Computed values

Crystal & Symmetry & System & Method & Remark & Result \\
\hline
BaSr$_{2}$Sn$_{3}$O$_{9}$ & P4/mmm & +0.8% biaxial strain in the (001) plane & GGA-PBEsol & - & strain-induced change in total energy 1.590 meV atom⁻¹; mean in-plane stress (negative in compression) 2.574 GPa \\
CdCl2-type NiCl$_{2}$ & R$\bar{3}$m & -3% biaxial strain in the (0001) plane, other dimensions held & LDA & doubtful & average electron effective mass 1.30 m_e \\
TaTi$_{3}$Si$_{4}$ & Pmmm & -1% uniaxial strain along [001] & GGA-PBEsol & - & DOS within ~0.2 eV of E$_{F}$ 0.604 states/eV per atom; strain-induced change in total energy 0.735 meV atom⁻¹; longitudinal stress in uniaxial tension (+) or compression (−) -1.520 GPa \\
CoPdF$_{4}$ & Cmmm & on the lattice of CoNiF4 & GGA-PBE & - & mean nearest-neighbour distance 1.962 Å; mean Pd-site bond distance (CN = 6) 2.128 Å \\